Calculated properties

EuInPd [P6̄2m] by r2SCAN meta-GGA -> Eu 5d projected DOS at the Fermi level (states/eV per Eu atom) 0.46, Eu 4f projected DOS at the Fermi level (states/eV per Eu atom) 0.83, Pd 4d projected DOS at the Fermi level (states/eV per Pd atom) 0.18, In 5s projected DOS at the Fermi level (states/eV per In atom) 0.034, In 5p projected DOS at the Fermi level (states/eV per In atom) 0.62
Ru5PtGa6 [Immm] by r2SCAN meta-GGA -> Ru 4d projected DOS at the Fermi level (states/eV per Ru atom) 0.97, Pt 5d projected DOS at the Fermi level (states/eV per Pt atom) 0.22, Ga 4s projected DOS at the Fermi level (states/eV per Ga atom) 0.011, Ga 4p projected DOS at the Fermi level (states/eV per Ga atom) 0.11